First-principles data

Task: estimate the r2SCAN molecular dynamics result for the recoil ejection of Ru from the surface of bare Ru(10-10) slab (kick 50° from the outward normal at a random open azimuth to the outermost Ru atom with 8 Ru-Ru bonds to the surface, 0.92 nm² cell at 0 K, single trajectory after a 17.2 eV recoil).
Answer: potential energy gained by the system at time 14.08 fs 1.44 eV, potential energy gained by the system at time 29.16 fs 2.53 eV, potential energy gained by the system at time 42.95 fs 3.06 eV, potential energy gained by the system at time 58.91 fs 4.06 eV, potential energy gained by the system at time 77.38 fs 4.99 eV and potential energy gained by the system at time 100.45 fs 5.74 eV

Q: What does r2SCAN give for the 11 non-hydroxyl O atoms (those within 4 Å of the defect) at interstitial H (charge -1; as a hydroxyl; nearest metals Zn at 2.4 Å, Zn at 2.5 Å, In at 2.7 Å, In at 2.8 Å and In at 3.0 Å) in amorphous indium zinc oxide with an atomic In:Zn ratio of 2:1 (remark: not checked against measurements; a learned potential made the glass; metals trap two of the electrons, and in HSE06 such forms are almost never as stable as charge +1; includes a lasting rearrangement of the glass; without the cell's charged background, about 0.2 eV higher per unit of positive charge)?
A: The mean O 1s ΔBE (initial state, same atoms, defective minus defect-free) is -0.12 eV.

Task: estimate the LDA result for a bilayer of GaSe-type GaInS2 (S-In-Ga-S from the bottom) on GaSe midway between AbbA BaaB and AbbA CbbC stacking (registry given bottom first, anions in caps, strained to a shared lattice constant a) (remark: not checked against measurements).
Answer: E − E(AbbA BaaB) 15.36 meV per unit cell, interlayer gap Δz between the interfacial atomic planes 3.123 Å and potential step (top vacuum minus bottom vacuum) 283.5 mV

Q: What does rev-vdW-DF2//r2SCAN+rVV10 give for the reaction Sc(HCOO)* + 2 F* → Sc vacancy + ScF2(HCOO)(g) at a top Sc atom (originally bonded to 6 F) on sixfold-coordinated site on ScF3(100) (1.62 nm^2 surface supercell) (remark: not checked against measurements; includes a rearrangement of the surface; the vacancy's form may be peculiar to r2SCAN+rVV10)?
A: The E_des(etch product) is 4.65 eV.

Task: estimate the optB88-vdW//rev-vdW-DF2 result for the decomposition of SiH2I2* to SiH2I* + I* over silicon-terminated Mo3Si(110) with preadsorbed chlorine (8.9 atoms/nm²) (cell cross-section 1.35 nm^2) (remark: not checked against measurements; it may split as it lands; the layer rearranges into a higher form than its reference, and a lower one may exist).
Answer: ΔE_rxn (species adsorbed separately) 1.76 eV

Q: What does optB86b-vdW give for boron phosphide stacked AbA Ba on WSSe whose Se, W and S planes run from the bottom up (registry given bottom first, anions in caps, strained to a shared lattice constant a) (remark: not checked against measurements)?
A: The potential step (top vacuum minus bottom vacuum) is -653.7 mV, the interlayer shear mode of rigid layers is 12.0 1/cm and the layer-breathing phonon frequency with the layers treated as rigid is 52.5 1/cm.

Q: What does transition-state theory on HSE06-D3(BJ)//r2SCAN+rVV10 give for the reaction O-BCl2* + H2O → O-BCl(OH)* + HCl (co-reactant's ligand exchange; following O-H* + BCl3 → O-BCl2* + HCl; the grafted B is bonded to one O of the surface) on hydroxylated α-Al2O3(0001), with 15.3 bridging OH per nm² (1.37 nm² cell) (remark: r2SCAN+rVV10 missed its lab check on barriers; a lower path may exist)?
A: The log10(r/s⁻¹) per free site from the gas at 1 Torr and 100 °C is 3.2, the log10(r/s⁻¹) per free site from the gas at 1 Torr and 200 °C is 2.7, the log10(r/s⁻¹) per free site from the gas at 1 Torr and 300 °C is 2.4, the log10(r/s⁻¹) per free site from the gas at 1 Torr and 400 °C is 2.2, the log10(k_f/s⁻¹) at 100 °C starting from the adsorbed pre-reaction complex is 5.6 and the log10(k_f/s⁻¹) at 200 °C starting from the adsorbed pre-reaction complex is 6.8.

Task: estimate the PBEsol on r2SCAN geometries result for Pt migration by the vacancy mechanism in TiB2 (space group P6/mmm) (on Ti's site, paired with a vacancy of Ti) (remark: not checked against measurements; activation energies built on it missed their lab check).
Answer: migration energy in the (001) plane 5.47 eV, E_m (3D), upper bound 9.03 eV and highest saddle-point energy for solute jumps, relative to the most stable solute–vacancy pair 2.51 eV

Q: What does LDA give for anatase TiO2 with 1 V for Ti and 1 N for O in 16 formula units (lowest arrangement found, stress-free, space group Pm, the ideal anatase cell's axes a ≤ b, single domain at 0 K and fixed strain) (remark: the same calculation in r2SCAN+rVV10 missed its lab check)?
A: The average static permittivity ⟨ε_s⟩ is 43.8, the static dielectric constant ε_0 in the a direction is 52.1, the static dielectric constant along b is 51.0 and the c-axis static dielectric constant is 28.2.

Task: estimate the LAK ΔSCF on r2SCAN geometries result for a Ga atom (neighbours O at 1.92, 1.93, 2.00 and 2.09 Å; H at 1.56 Å; nearest metal Ga at 2.92 Å; 1.56 Å from the defect) at an O vacancy with one H 3.0 Å away (charge -1; as H on metal; the missing O was bonded to 3 Ga; the metals nearest to the vacant site are Ga at 1.0 Å, Ga at 1.8 Å, Ga at 2.5 Å, Ga at 3.0 Å and Ga at 3.2 Å) in amorphous Ga2O3 (remark: not checked against measurements; a learned potential made the glass; metals trap two of the electrons; includes a lasting rearrangement of the glass; without the cell's charged background, about 0.2 eV higher per unit of positive charge).
Answer: Ga 2p chemical shift in binding energy, referenced to the average of all Ga sites in the defect-free film -0.71 eV

Q: What does HSE06 give for a complex of hydrogen at an interstitial site and a substitutional aluminum impurity at the hafnium site in o-HfO2 (space group Pca21, orthorhombic) (charge +1, spin 1/2, about C1 symmetry, nucleus: O with 3 Hf at 2.08 to 2.20 Å and 1 O at 2.29 Å, 2.29 Å from the atom with the most spin) (remark: a lower, rearranged state exists; the electron may be partly the host's own)?
A: The local p-channel spin population (PAW-sphere projection) is 0.279 electrons.

Task: estimate the harmonic transition-state theory on rev-vdW-DF2 result for BI3(a) → BI2(a) + I(a) on the Mo(321) facet (remark: this method missed its lab check on barriers; an adsorbate has partly split; the saddle is mainly another motion than the bond's breaking; a reactant or product has no intact minimum; further bonds break past the saddle).
Answer: log10(k_f/s⁻¹) at 200 °C 10.4, log10(k_f/s⁻¹) at 300 °C 10.7 and log10(k_f/s⁻¹) at 400 °C 11.0

Task: estimate the B2GP-PLYP-D3(BJ)//ωB97X-D3(BJ) result for the gas-phase dissociation W(CO)5(PMe3) → W(CO)4(PMe3) + CO (remark: not checked against measurements).
Answer: 0 K bond dissociation energy 2.10 eV

Q: What does DD-RSH-CAM give for a substitutional selenium impurity at the fluorine site in α-AlF3 (space group R-3c, rhombohedral)?
A: The d_NN(Se–F) at q = +5 is 1.61 Å, the off-center distance of the Se dopant, charge state +5 is 0.92 Å, the d_NN(Se–F) at q = +4 is 1.66 Å, the off-center distance of the Se dopant, charge state +4 is 1.49 Å, the d_NN(Se–F) at q = +3 is 1.74 Å and the off-center distance of the Se dopant, charge state +3 is 1.50 Å.

Task: estimate the r2SCAN+rVV10 result for the reaction N-H* + SiH(NMe2)3 → N-SiH(NMe2)2* + HNMe2 (first ligand exchange) on α-cristobalite SiO2(101) with 4.9 NH2 per nm² (1.63 nm² cell) (remark: the surface is metastable, as it has a lower form; charges from the smooth valence density).
Answer: transition-state Bader charge of the reacting hydrogen atom 0.52 e and transition-state Bader charge of the reacting silicon atom 2.92 e

Task: estimate the ωB97X-D3(BJ) result for gaseous Rh(CH2CHCH2)2(CH3C(O)O).
Answer: dipole moment 1.97 D

Q: What does transition-state theory on r2SCAN+rVV10 with RPBE's prefactor give for a single Zn adatom at an A step (with a square microfacet) of Co(0001) (remark: this method missed its lab check on barriers)?
A: The per-path rate constant for interlayer hopping down the step at 25 °C is 6700 s⁻¹, the per-path rate constant for interlayer hopping down the step at 100 °C is 340000 s⁻¹, the per-path rate constant for interlayer hopping down the step at 250 °C is 3e+07 s⁻¹ and the per-path rate constant for interlayer hopping down the step at 400 °C is 3.5e+08 s⁻¹.

Task: estimate the r2SCAN result for Zr on Ga's site in zinc-blende GaP (space group F-43m) (in its lowest form at each charge) (remark: not checked against measurements).
Answer: relaxation volume in charge state 0 13.1 Å^3, minimum dE_f/dε over defect orientations for biaxial tensile strain in the (001) plane, charge state 0 -99 meV/%, maximum dE_f/dε over defect orientations for biaxial tensile strain in the (001) plane, charge state 0 -50 meV/%, strain derivative of the defect formation energy for uniaxial stress along [110] (tensile strain positive), charge state 0, minimum over defect orientations -49 meV/% and strain derivative of the defect formation energy for uniaxial stress along [110] (tensile strain positive), charge state 0, maximum over defect orientations -24 meV/%

Q: What does DD-PBE0 + transition-state theory with r2SCAN prefactors give for O at an interstitial site in amorphous In-Zn oxide (In:Zn = 1:2 at. ratio) (averaged over sites) (remark: a learned potential made the glass; not checked against measurements; it may sooner change its charge at some sites; a lower hop is often missed)?
A: The log10 of the lowest-barrier jump rate of the surplus oxide ion, s⁻¹, charge state -2, T = 100 °C is 2.4, the log10 of the lowest-barrier jump rate of the surplus oxide ion, s⁻¹, charge state -2, T = 250 °C is 5.5 and the log10 of the lowest-barrier jump rate of the surplus oxide ion, s⁻¹, charge state -2, T = 400 °C is 7.2.

Task: estimate the r2SCAN result for a Ga atom (neighbours O at 1.84, 1.86 and 1.96 Å; nearest metal Zn at 2.74 Å; 1.85 Å from the defect) with the most spin in its sphere at an O vacancy holding one H (charge 0; as H on metal; the missing O was bonded to 2 Ga and 1 Zn; nearest metals Zn at 1.6 Å, Ga at 1.9 Å, Ga at 2.7 Å, Zn at 2.8 Å and Zn at 3.6 Å) in a-InGaZnO4 at a low density of 5.24 g/cm³ (remark: a learned potential made the glass; this form is never the stable one in HSE06).
Answer: s-orbital spin population in the atom's PAW sphere 0.135 electrons, l = 1 projected spin population in the atom's PAW augmentation sphere 0.126 electrons and d contribution to the atomic spin moment inside the PAW sphere 0.004 electrons

Task: estimate the PBEsol on rescaled r2SCAN geometries result for fluorine at an interstitial site in O2Ru (space group P42/mnm, tetragonal) (another low-energy site, F coordinated by 1 Ru and 6 O, 1.47 Å from the closest ideal O lattice site) (remark: not checked against measurements; run without spin, though r2SCAN would give the crystal moments).
Answer: E − E_ref (no ZPE, ref. = most stable site in r2SCAN, with F adjacent to 3 Ru + 4 O and host O moved off-lattice) 0.13 eV

Q: What does ωB97M-V//r2SCAN+rVV10 give for the reaction O-H* + La(iPrCp)3 → O-La(iPrCp)2* + iPrCpH (first ligand exchange) on hydroxylated hexagonal La2O3(0001), with 10.0 OH per nm² (1.20 nm² cell) (remark: not checked against measurements)?
A: The pre-reaction adsorption energy, negative when bound is -2.32 eV, the ΔE_rxn from the separated reactants to the separated products is -0.96 eV, the E(separated products, best site found) − E(separated reactants) is -1.24 eV, the reaction energy excluding product desorption (separated reactants to adsorbed products) is -1.73 eV and the desorption energy of the volatile product is 0.78 eV.

Task: estimate the RPBE//r2SCAN+rVV10 result for the removal of one surface atom as NH3(g) on GaN(10-10), with one OH on each top Ga and one H on each top N, after adsorbing 8.1 HCl per nm² (0.99 nm² cell) (remark: not checked against measurements; a rebuilt layer, which a real surface needn't reach; an upper bound).
Answer: lowest-energy removal cost among the sites examined, any ligands taken off the surface 1.95 eV

Q: What does PW6B95-D3(BJ)//ωB97X-D3(BJ) give for Ir(Me-amd)(CO)2(g) + OH(g) → Ir(CH3NC(CH3)NCH2)(CO)2(g) + H2O(g) (Me-amd: N,N'-dimethylacetamidinate) (remark: the same calculation in ωB97M-V missed its lab check on transition metals' reaction enthalpies)?
A: The ΔH of reaction at 298 K is -126.4 kJ mol⁻¹.